Computed values

formula; space group; case; experiment; method; result
Bi3O3S; R-3; (10-14) surface; -; r2SCAN; surface energy σ 0.2 J/m²
Ni20Si12O; P-31m; no spin; -; r2SCAN; "density 7.02 g/cc; crystal binding energy relative to isolated atoms 5.06 eV/atom; D(EF) 0.364 per eV per atom"
Nb3Mo2Ru; P4/mmm; (113) surface; -; r2SCAN; surface energy σ 3.0 J/m²
triclinic Ba7CaLa16Cu4Pt4O40; P1, no. 1; -; -; r²SCAN+U; "density 7.29 g/cc; formation energy with respect to competing phases 22 meV atom⁻¹"
LiNb15N16; Fmm2; -; -; r2SCAN; bulk modulus 315 GPa
Cu2O; Pn-3m; (221) surface; -; r2SCAN; surface energy σ 1.0 J/m²
MnP-type PdSi; Pnma, no. 62; -; density = 7.693 g/cm³ (MnP type, X-ray density); r2SCAN; "density 7.56 g/cc; formation energy with respect to competing phases 2 meV atom⁻¹; crystal binding energy relative to isolated atoms 4.89 eV/atom; D(EF) 0.25 per eV per atom"
cubic Zr3NbO; Pm-3m, no. 221; -; -; r2SCAN; "density 7.03 g/cc; formation energy with respect to competing phases 96 meV atom⁻¹; crystal binding energy relative to isolated atoms 6.39 eV/atom; D(EF) 0.54 per eV per atom"